DFT (PBEsol) predicts that the band of the O-H stretch of OH bonded to Si (one mode per cell) at the reacting site before the step Zr-O-H* + HfCl4 → Zr-O-HfCl3* + HCl (earlier: ZrCl4 binds at O-H and loses Cl as HCl, then H2O replaces the grafted group's Cl with OH, releasing HCl (three times)) on α-cristobalite SiO2(101) with 4.9 single silanols per nm² (1.6 nm² cell) (remark: not checked against measurements) has an infrared intensity (per cell, field normal to the surface) of 6.6 km/mol.